Calculations on InSc₂N (space group P6₃/mmc, hexagonal) with PBEsol yield a bulk modulus K of 108 GPa.
Calculations on ordered YP₀.₈Sb₀.₂ (space group R3̄m, rhombohedral) with PBEsol yield a bulk modulus K of 86 GPa.
Calculations on Zn₃Si₂GeC₃S₃ (space group P31m, trigonal) with PET-OMat-S (machine-learned potential) yield a bulk modulus K of 117 GPa.
With PBEsol, we obtain for NiIrO₄ (space group I4₁md, tetragonal) a bulk modulus K of 236 GPa.
With PET-OMat-S (machine-learned potential), we obtain for Pd₇ZrAs₂ (space group I4/mmm, tetragonal) a bulk modulus K of 138 GPa.
Calculations on Al₃CuAg₃ (space group I4mm, tetragonal) with MACE-MPA-0 (machine-learned potential) (remark: doubtful: it relaxed to a cell whose proportions differ from the given one's by over 8%) yield a bulk modulus K of 85 GPa.
With PET-OMat-S (machine-learned potential), we obtain for Sr2Pd4P3 (space group I-4m2) a bulk modulus K of 94 GPa.
With PBEsol, we obtain for Rh₈Ir (space group I4/mmm, tetragonal) a bulk modulus K of 306 GPa.
Calculations on Pt₄Mo (space group I4/mmm, tetragonal) with MACE-MPA-0 (machine-learned potential) yield a bulk modulus K of 254 GPa.
Calculations on In₃TlSc₄Se₈ (space group R3̄m, rhombohedral) with PBEsol yield a bulk modulus K of 48 GPa.
With PBEsol, we obtain for InPdPtCa (space group F4̄3m, cubic) a bulk modulus K of 108 GPa.
With r²SCAN, we obtain for GaAl₃IrCo₃ (space group Pmmm, orthorhombic) a bulk modulus K of 201 GPa.
Calculations on ZnCd₂S₂Te (space group P3m1, trigonal) with PET-OMat-S (machine-learned potential) yield a bulk modulus K of 49 GPa.
Calculations on MgGa6Al (space group P4/mmm) with HSE06 yield a bulk modulus K of 55 GPa.
Calculations on RhIr₂Fe (space group Pmm2, orthorhombic) with PBEsol (remark: not the ground state) yield a bulk modulus K of 279 GPa.
Calculations on Co₃FeB₄ (space group Cm, monoclinic) with PET-OMat-S (machine-learned potential) yield a bulk modulus K of 289 GPa.
With MACE-MPA-0+D3(BJ) (machine-learned potential), we obtain for Al₄InPSb₄ (space group I4̄, tetragonal) a bulk modulus K of 59 GPa.
With MACE-MPA-0 (machine-learned potential), we obtain for Ca2MgCo2 (space group C2/m) (remark: doubtful: it relaxed to a cell whose proportions differ from the given one's by over 8%) a bulk modulus K of 34 GPa.
Calculations on AlMnSi (space group I4mm, tetragonal) with r²SCAN yield a bulk modulus K of 188 GPa.
With PBEsol, we obtain for Sc₃As₂S (space group Immm, orthorhombic) a bulk modulus K of 97 GPa.
With PBEsol, we obtain for K2CdSbH (space group P21/m) a bulk modulus K of 19 GPa.
Calculations on Pt₆Ni₂Sr₄Si₇Ge (space group I4̄2m, tetragonal) with MACE-MPA-0 (machine-learned potential) yield a bulk modulus K of 102 GPa.
Calculations on Mo3Zn2N (space group P4132) with SevenNet-0+D3(BJ) (machine-learned potential) yield a bulk modulus K of 282 GPa.
With PET-OMat-S (machine-learned potential), we obtain for HfFe₂F₈ (space group I4̄2m, tetragonal) a bulk modulus K of 106 GPa.
Calculations on Ni₂MnRhSe₈ (space group C2/m, monoclinic) with r2SCAN+rVV10 (remark: not the ground state) yield a bulk modulus K of 54 GPa.
With PBEsol, we obtain for AlGa₂PAs₂ (space group Imm2, orthorhombic) a bulk modulus K of 75 GPa.
With HSE06, we obtain for SnGe₂SiSe₄S₄ (space group P2, monoclinic) a bulk modulus K of 19 GPa.
With PET-MAD-S 1.6 (machine-learned potential), we obtain for HfTaNb2C4 (space group R3m) a bulk modulus K of 240 GPa.
Calculations on Hg₂Mg₂SeTe₃ (space group Pm, monoclinic) with r²SCAN yield a bulk modulus K of 40 GPa.
With r²SCAN, we obtain for Ni₃Fe₂ (space group C2/m, monoclinic) a bulk modulus K of 199 GPa.
With PET-OMat-S (machine-learned potential), we obtain for Sn₃Ru₂Fe (space group Imma, orthorhombic) a bulk modulus K of 125 GPa.
Calculations on Sc6Mn3Al2GaC3 (space group C2/m) with PET-OMat-S (machine-learned potential) yield a bulk modulus K of 128 GPa.